Calculations on the reaction Al(CH3COO)* + 2 F* → Al vacancy + AlF2(CH3COO)(g) at a top Al atom (originally bonded to 6 F) on (01$\bar{1}$2) surface of α-AlF$_3$ at its hexacoordinate site (1.92 nm² slab cell) with RPBE//r2SCAN+rVV10 (remark: not checked against measurements) yield an energy cost of releasing the etch product from the surface into the gas phase of 3.58 eV.

Calculations on the reaction Hf(CO)* + 4 F* → Hf vacancy + HfF4(CO)(g) at a top Hf atom (originally bonded to 6 F; already out on the surface, 6.3 Å from its lattice site) on fluorinated m-HfO$_2$($\bar{1}$11) with 18.3 F/nm² (on a reconstructed surface, cell area 1.31 nm²) with RPBE//r2SCAN+rVV10 (remark: not checked against measurements; a state may be metastable; the surface has many rebuilt forms, and lower ones may exist; the surface is metastable, as it has a lower form) yield an energy cost of releasing the etch product from the surface into the gas phase of 0.44 eV.